{"formula": "Al5P2AsSb2", "sg": "Cm, #8", "case": "neutral phosphorus-on-aluminum antisite (next to 1 P and 3 Sb), 30-atom host supercell", "xc": "r2SCAN meta-GGA", "net spin moment of the cell [μB]": 0.001, "largest spin moment on one atom [μB]": 0.000}
{"formula": "Ca2MgSe3", "sg": "Immm, #71", "case": "(100) face, film 6.1 angstroms in thickness", "xc": "HSE06 hybrid DFT", "ionization potential [eV]": 4.58}
{"formula": "Y2ZrO5", "sg": "C2/c, #15", "case": "neutral oxygen monovacancy (site 2 of 3), 32-atom host supercell", "xc": "HSEsol", "calculated widest gap near the Fermi level [eV]": 3.673, "calculated gap between filled and empty levels [eV]": 1.692}
{"formula": "MgTiF6", "sg": "Fm-3m", "case": "Au substituting for Mg, 1 in 8", "xc": "DFT (PBEsol)", "substitution energy [eV]": 9.51}
{"formula": "La2Cu2O5", "sg": "Pbam, #55", "case": "hafnium-for-copper substitution, substitution level 1/8", "xc": "OFR2", "remark": "doubtful: it includes the strain energy of another functional's geometry", "substitution energy [eV]": -6.37}
{"formula": "Y2MnS4", "sg": "I41/amd, #141", "case": "indium-for-yttrium substitution, substitution level 1/8", "xc": "r2SCAN meta-GGA", "lattice constant a [Å]": 7.820, "lattice constant c [Å]": 11.04, "mean distance from the doped site to its 6 nearest neighbours [Å]": 2.667, "change in volume per atom [%]": -0.986}
{"formula": "Se", "sg": "P212121, #19", "case": "neutral single vacancy (site 4 of 4), 32-site supercell, all Δμ = 0 relative to the elemental phases", "xc": "r2SCAN meta-GGA", "remark": "doubtful: it includes the strain energy of another functional's geometry", "formation energy [eV]": 0.06}
{"formula": "modified spinel Mg2SiO4", "xc": "HSE06 hybrid DFT", "calculated widest gap near the Fermi level [eV]": 6.658, "calculated gap between filled and empty levels [eV]": 6.658, "measured": "Mg2SiO4 (forsterite, Pnma): optical gap 7.5 eV (single crystal, onset of absorption, possibly excitonic, band gap may be higher, optical transmission)"}
{"formula": "YCu2Ga2", "sg": "Fmmm, #69", "xc": "DFT (PBEsol)", "density of states within about 0.4 eV of the Fermi level [states/eV per atom]": 0.470}
{"formula": "BaYCuSe3", "sg": "P21/m", "case": "(010) surface, 8.2 Å film", "xc": "vdW-DF-C09", "electron affinity [eV]": 2.78}
{"formula": "MoVS2Se2", "sg": "P-6m2, #187", "case": "bismuth-for-molybdenum substitution, substitution level 1/4", "xc": "r²SCAN+D3(BJ)", "density of states within about 0.4 eV of the Fermi level [states/eV per atom]": 0.420, "spin polarisation near the Fermi level [%]": 9.30, "net spin moment of the cell [μB]": 5.959, "largest spin moment on one atom [μB]": 1.246}
{"formula": "ordered PtSe1.8Te0.2", "sg": "P3m1, #156", "case": "neutral selenium monovacancy (site 6 of 9), 60-site supercell, all Δμ = 0 relative to the elemental phases", "xc": "HSE06+D3(BJ)", "remark": "doubtful: it includes the strain energy of another functional's geometry", "formation energy [eV]": 2.63}
{"formula": "TaNi5", "sg": "C2/m", "xc": "DFT (PBEsol)", "bulk modulus [GPa]": 239}
{"formula": "LaAuSTe", "sg": "R-3m, #166", "case": "2D sheet, layer count 1", "xc": "vdW-DF", "electron affinity [eV]": 5.02}
{"formula": "Sc3Ga", "sg": "P63/mmc, #194", "case": "(0001) face, film 9.8 angstroms in thickness", "xc": "MS0", "work function [eV]": 3.74}
{"formula": "AlGa2S3", "sg": "Cm, #8", "xc": "r2SCAN meta-GGA", "remark": "doubtful: it includes the strain energy of another functional's geometry", "energy of mixing from GaS and AlS in the C2/m structure [meV/atom]": -11.78}
{"formula": "Cr5Te6Se2", "sg": "C2/m, #12", "case": "vanadium-for-chromium substitution (next to 1 Cr, 1 Se and 5 Te), substitution level 1/10", "xc": "HISS", "net spin moment of the cell [μB]": 27.82, "largest spin moment on one atom [μB]": 3.517}
{"formula": "CsPtF6", "case": "(11-20) thin film, ~8 Å thick, indexed on the ordered crystal's axes, outermost F replaced by Cl", "xc": "HISS+SOC", "density of states within about 0.2 eV of the Fermi level [states/eV per atom]": 0.371}
{"formula": "In", "sg": "I4/mmm", "case": "Li substituting for In, 1 in 32", "xc": "DFT (PBEsol)", "substitution energy [eV]": -0.50}
{"formula": "Sc4PdNi3", "sg": "R-3m, #166", "case": "(10-10) face, film 6.5 angstroms in thickness", "xc": "r2SCAN meta-GGA", "density of states within about 0.2 eV of the Fermi level [states/eV per atom]": 0.730}
{"formula": "CaBSi", "sg": "P-6m2", "case": "(11-20) surface, 8.8 Å film", "xc": "HSE06 hybrid DFT", "remark": "doubtful: it includes the strain energy of another functional's geometry", "surface energy [J/m²]": 1.53}
{"formula": "RhCo3Pt2", "sg": "P-3m1, #164", "xc": "r2SCAN meta-GGA", "calculated band gap [eV]": 0.00}
{"formula": "Zr4PtCu", "sg": "P4/mmm, #123", "xc": "optB88-vdW", "density of states within about 0.2 eV of the Fermi level [states/eV per atom]": 0.651}
{"formula": "In7NiSe8", "sg": "Cm, #8", "case": "intermediate defect pair", "xc": "rVV10", "remark": "doubtful: the cells may differ in a second way, such as a distortion that only some of them made, so their differences needn't come from the stated change", "interaction energy of the pair (negative for attraction) [eV]": -0.539}